Simulation summary

According to HISS, interstitial oxygen near the interfaces of SiO₂ on the polar basal faces of 4H-SiC (5.0 Å into a-SiO₂ from interface 2 (C-face 4H-SiC(000-1)/SiO₂), coordinated by 2 Si in charge state 0, by 2 Si in charge state -2) (remark: one site in one model; includes a wider rearrangement of the stack; the defect moves or rebonds away from this site; not converged with the cell's size; its depth differs with its charge; the same calculation in HSE06 missed its lab check) has a (-1/-2) charge transition level above the VBM of 4H-SiC of 2.51 eV.